DFT results

1. YMgInS4 (Imma), yttrium-site vacancy: r²SCAN with HSE06 band edges (remark: further charges may be stable) (3+/+) CTL above the VBM 0.36 eV, (3+/+) CTL below the CBM 1.35 eV, (+/-) CTL above the VBM 1.09 eV, (+/-) CTL below the CBM 0.63 eV
2. CuPt-ordered Ga2AsP (R3m), Ga vacancy, site 3a at 0 0 0: r²SCAN with HSE06 band edges (remark: further charges may be stable) (3+/-) CTL above the VBM 0.34 eV, (3+/-) CTL below the CBM 1.52 eV, (-/2-) CTL above the VBM 0.51 eV, (-/2-) CTL below the CBM 1.34 eV, (2-/3-) CTL above the VBM 0.88 eV, (2-/3-) CTL below the CBM 0.97 eV
3. Sr2GaSiP (P2_1/m), phosphorus-on-silicon antisite: DD-RSH-CAM (remark: further charges may be stable) (+/0) CTL above the VBM 0.41 eV, (+/0) CTL below the CBM 0.01 eV
4. baddeleyite-type hafnium dioxide, vacancy-aluminum pair (V_O–Al_Hf): HSE (-/2-) CTL above the VBM 5.60 eV, (-/2-) CTL below the CBM 0.09 eV
5. KBaYSi2O7 (P2_1/c), magnesium substituting for yttrium: r²SCAN with HSE06 band edges (remark: further charges may be stable) (0/-) CTL above the VBM 1.80 eV, (0/-) CTL below the CBM 4.69 eV
6. potassium tellurate(IV) (P-3), neodymium substituting for tellurium: r²SCAN with HSE06 band edges (remark: further charges may be stable; 4f levels left out) (0/-) CTL above the VBM 3.10 eV, (0/-) CTL below the CBM 1.65 eV
7. Pr5Si2O8(SeO3)3F (P-1), phosphorus substituting for silicon, site multiplicity 2, Wyckoff letter i, coordinates 0.12, 0.72, 0.38: HSE (remark: 4f levels left out) (+/-) CTL above the VBM 3.85 eV, (+/-) CTL below the CBM 1.73 eV
8. galena (lead sulphide) (Fm-3m), sulfur-site vacancy: r²SCAN+rVV10 with HSE06 band edges (remark: further charges may be stable) (2+/0) CTL above the VBM 0.65 eV, (2+/0) CTL below the CBM 0.16 eV
9. La2SnS5 (Pbam), Sn on S's site, site 4g at 0.19 0.07 0: HSE (4+/3+) CTL above the VBM 0.19 eV, (4+/3+) CTL below the CBM 0.40 eV, (3+/2+) CTL above the VBM 0.35 eV, (3+/2+) CTL below the CBM 0.25 eV
10. β-TeO2 (Pbca), Sb on Te's site: HSE (+/-) CTL above the VBM 1.22 eV, (+/-) CTL below the CBM 2.07 eV
11. α-Al2O3 (R-3c), C on Al's site next to a vacancy of O: HSE (remark: C_Al–v_O(-1) can rearrange into a lower defect; C_Al–v_O can rearrange into a lower defect) (+/-) CTL above the VBM 4.57 eV, (+/-) CTL below the CBM 3.54 eV
12. pyrite-type GeN2, nitrogen-site vacancy: r²SCAN with HSE06 band edges (-/2-) CTL above the VBM 2.92 eV, (-/2-) CTL below the CBM 0.93 eV, (2-/3-) CTL above the VBM 2.96 eV, (2-/3-) CTL below the CBM 0.90 eV